Calculated properties

At the DD-RSH-CAM level, Na on B's site in cubic BAs (F-43m) shows a r$_{min}$(Na–As), charge state q = +1 of 2.41 Å, an off-center distance of the Na dopant, charge state +1 of 1.33 Å, a r$_{min}$(Na–As), charge state q = 0 of 2.37 Å, an off-center distance of the Na dopant, charge state 0 of 0.81 Å, a r$_{min}$(Na–B), charge state q = -1 of 2.33 Å and an off-center distance of the Na dopant, charge state -1 of 1.65 Å.